Calculated properties

Compound & Space group & System & Functional & Remark & Specific surface energy [J/m^2] \\
\hline
GaNi$_{2}$V(100) surface & I4/mmm & 7.8 Å film & HSEsol & doubtful: it includes the strain energy of another functional's geometry & 2.35 \\
CdHgS2 & P3m1 & (11-20) surface, 10.4 Å film & DFT-LDA & doubtful: it includes the strain energy of another functional's geometry & 0.41 \\